Simulation summary

PBE run on (110) germanium-IV surface, 10.0 Å layer with hydrogen surface passivation (remark: doubtful) finished: density of states within about 0.2 eV of the Fermi level = 0.023 states/eV per atom
PBE run on NaCl-type strontium oxide finished: theoretical band gap = 3.4 eV; vs experimental value: band gap = 5.7 eV
PBE run on (001) monoclinic Mg2MnB6 surface (C2/m), t_film = 6.2 Å finished: density of states within about 0.2 eV of the Fermi level = 0.373 states/eV per atom, spin polarisation near the Fermi level = 37.80 %
vdW-DF run on Mo2SSe3 (P21/m) (remark: doubtful) finished: mean electron mass = 0.59 m_e